{"compound": "Ni-Au-In compound NiAu4In", "space_group": "P4/mmm, tetragonal", "method": "PBEsol", "remark": "doubtful", "density of states within about 0.2 eV of the Fermi level [states/eV per atom]": 0.468}
{"compound": "LaYO3", "space_group": "P21/m", "method": "PBEsol", "calculated band gap [eV]": 2.9}
{"compound": "lanthanum oxide (La2O)", "space_group": "P4/mmm, tetragonal", "method": "r2SCAN", "density of states within about 0.2 eV of the Fermi level [states/eV per atom]": 0.923, "mean Fermi velocity [10⁵ m/s]": 4.170, "Drude plasma energy (mean over directions) [eV]": 5.277, "Drude plasma energy (in the basal plane) [eV]": 5.183, "Drude plasma energy (along c) [eV]": 5.460, "resistivity times mean free path, ρλ (mean over directions) [10⁻¹⁶ Ω m²]": 9.380}
{"compound": "V-Rh-Zn compound VRhZn", "space_group": "P4/nmm, tetragonal", "system": "under biaxial strain of -1% in the (001) plane", "method": "PBEsol", "lowest optical phonon at the zone centre (negative if imaginary) [cm⁻¹]": 96.76}
{"compound": "magnesium mercury sulfide (Mg3HgS4)", "space_group": "Cmmm, orthorhombic", "system": "shear strain of +5.4% between the [100] and [010] directions", "method": "HISS", "calculated band gap [eV]": 1.5}
{"compound": "calcium lanthanum zirconium oxide (CaLa2ZrO6)", "space_group": "R-3, rhombohedral", "method": "SG4", "volume [Å³ per atom]": 15}
{"compound": "LiCuAl2Se4", "space_group": "I-4", "method": "PET-MAD-S 1.6+D3(BJ) (machine-learned potential)", "formation energy [eV per atom]": -1.0}
{"compound": "Sc3Al2AgSe8", "space_group": "R3m", "method": "DD-RSH-CAM+SOC", "calculated band gap [eV]": 1.2}
{"compound": "mercury aluminum lead bromide (HgAl2PbBr4)", "space_group": "C2/m, monoclinic", "method": "PBEsol", "density of states within about 0.2 eV of the Fermi level [states/eV per atom]": 0.156}
{"compound": "tin silicide (SnSi7)", "space_group": "P3m1, trigonal", "system": "+3.6% (0001) biaxial strain, out-of-plane dimension fixed", "method": "r2SCAN", "calculated band gap [eV]": 0.0}
{"compound": "cerium tin oxide (CeSnO4)", "space_group": "P4/nmm, tetragonal", "system": "SL with (m, n) = (2, 2)", "method": "HSE06", "volume [Å³ per atom]": 12}
{"compound": "Al2AsGa2N3", "space_group": "Cm, monoclinic", "method": "MACE-MPA-0 (machine-learned potential)", "formation energy [eV per atom]": -0.5}
{"compound": "yttrium silver selenide (YAgSe2)", "space_group": "C2/m, monoclinic", "system": "under biaxial strain of +0.5% in the (010) plane", "method": "r2SCAN", "longest distance from Y to its first shell of neighbours [Å]": 2.897, "strain normal to the (010) plane [%]": -0.313}
{"compound": "HfZr3SeTe7", "space_group": "Pm", "method": "HSE06+D3(BJ)", "density of states within about 0.4 eV of the Fermi level [states/eV per atom]": 0.183}
{"compound": "beta-beryllia", "method": "PBEsol+D3", "calculated smallest direct gap [eV]": 7.159, "measured": "BeO (P63mc): band gap 10.4 eV"}
{"compound": "Ni-Rh compound NiRh2", "space_group": "I4/mmm, tetragonal", "method": "HSE06", "remark": "without LO-TO splitting", "highest zone-center phonon frequency [cm⁻¹]": 268}